Simulation summary

[r²SCAN] Y2PtAg(110) slab (P4/mmm, No. 123), 7.4 Å film: work function Φ = 3.21 eV